DFT results

gas-phase negative ion formation via e⁻ + RuO3F → RuO3 + F⁻ by r2SCAN-D4//ωB97X-D3(BJ) (remark: not checked against measurements) → thermochemical threshold energy at 0 K 0.23 eV
elemental ruthenium (P63/mmc), Zn substituting for Ru at the I2 intrinsic stacking fault on (0001) by r²SCAN → Bader charge of Zn (on the site nearest the fault plane) 0.31 e, distance from Zn to its nearest atom (on the site nearest the fault plane) 2.707 Å, Bader charge of Zn (far from the fault) 0.32 e, distance from Zn to its nearest atom (far from the fault) 2.669 Å, relaxation volume (far from the fault) 0.4 Å³
monoclinic hafnium dioxide (P21/c), Si interstitial (Si_i) by G₀W₀@r2SCAN + r2SCAN relaxation energies (remark: a lower state may be missing; an unsure finite-size correction; the host's gap may be too narrow; not converged with the cell's size; not checked against measurements) → transition level above valence band (+4/+2) 3.43 eV
Bi(NMe2)3 adsorbed on bare Cu(111), coverage 0.67 per nm², intact by rev-vdW-DF2 (remark: partly dissociated, with a bond stretched by over 18%; at best metastable, as a reacted form is lower in r2SCAN+rVV10) → shortest bond from adsorbate Bi to surface Cu 2.74 Å
InGaZnO4 in the amorphous state, O atom (bonded to 2 In and 2 Zn; 3.60 Å from the defect) at interstitial H (charge -1; as a hydroxyl; nearest metals Ga at 2.7 Å, In at 2.8 Å, In at 2.8 Å, Zn at 2.9 Å and In at 2.9 Å) by r²SCAN (remark: not checked against measurements; a learned potential made the glass; it may ionize in a larger cell; metals trap two of the electrons, and in HSE06 such forms are almost never as stable as charge +1; without the cell's charged background, about 0.2 eV higher per unit of positive charge; with the core hole its sign may differ) → initial-state O 1s binding-energy shift (relative to its element's mean in the defect-free film) -0.45 eV, initial-state O 1s binding-energy shift (relative to the same atom without the defect) 0.10 eV
BaPd2P2 (P4/mmm), r2SCAN structure by r2SCAN + Boltzmann transport with a constant mean free path (remark: this method missed its lab check; so anisotropic that a polycrystal's value can lie far from the mean) → apparent carrier density from the size of the mean Hall coefficient at 295 K 3.52 ×10²² cm⁻³, Hall mobility at 295 K per nm of mean free path 0.798 cm²/(V s)
Mg at the Σ9 symmetric tilt boundary with GB plane (114) and tilt axis [1-10] in bcc Mo, one solute atom per 0.84 nm² by RPBE (remark: the same calculation in r2SCAN missed its lab check) → segregation energy from a substitutional site in bulk Mo (negative if bound) (most stable site) -1.07 eV
Ni diffusion along the Σ5 (210)[001] symmetric tilt grain boundary in fcc Al by PBEsol (remark: the same calculation in r2SCAN missed its lab check) → activation energy including any defect formation (along [001]) 1.07 eV, activation energy including any defect formation (along [1-20]) 1.15 eV, activation energy in the easiest direction minus the bulk's -0.56 eV, activation energy in the easiest direction minus the bulk's, plus the segregation energy -1.55 eV
peroxide center from intrinsic hole trapping in amorphous In2O3 (q = +2), on atoms within a few Å of an O site at the top of the valence band, originally bonded to In at 2.05 Å, In at 2.07 Å, In at 2.08 Å by r²SCAN (remark: a learned potential made the glass; not checked against measurements, and a related check on crystals missed; a single hole may be bound too weakly; one site in one model; includes a lasting rearrangement of the glass) → effective correlation energy U -0.03 eV
amorphous RuO2 film on Ru(0001) bearing 3.8 OH/nm² (model of the native oxide on Ru), MoCl5 adsorbed on a full inhibitor layer of acetic acid (bound by AcOH + OH* → C2H3O2* + H2O; 3.8 per nm²), less one molecule per cell,, 1.57 nm² cell, gas at 10 Pa by transition-state theory on r2SCAN+rVV10 (remark: not checked against measurements; one patch of a glass that a learned potential made; the reference layer relaxed to a lower form; with estimated vibrations) → log10 of the equilibrium fractional coverage by the intact molecule, ignoring reactions (400 °C) -0.6
cubic SiC (3C, F-43m) with 6.25% of the silicon atoms replaced by nitrogen (3.0×10²¹ cm⁻³), periodic array of neutral dopants, at the undoped r2SCAN lattice, site symmetry 3m, no spin-orbit coupling by HSE06 on r2SCAN geometries (remark: not checked against measurements; the valence band edge is ill-defined) → calculated mean energy of the majority-spin impurity band in the gap (above the valence band edge) 1.00 eV, calculated bottom of the majority-spin impurity band in the gap (above the valence band edge) 0.63 eV, calculated top of the majority-spin impurity band in the gap (above the valence band edge) 1.18 eV, filling of the majority-spin impurity band in the gap 100 %, share on N of the majority-spin impurity band in the gap 35 %, share on N's neighbors of the majority-spin impurity band in the gap 33 %
tetragonal (P42/nmc) HfO2 with Ba on 6.25% of the cation sites and compensating vacancies on 3.12% of the O sites, stress-free, one quasi-random Hf30Ba2O62 cell by r2SCAN+rVV10 (remark: not checked against measurements; the tetragonal cell is distorted, and is tetragonal only on average) → shortest edge of the pseudocubic cell 5.096 Å, middle edge of the pseudocubic cell 5.122 Å, longest edge of the pseudocubic cell 5.187 Å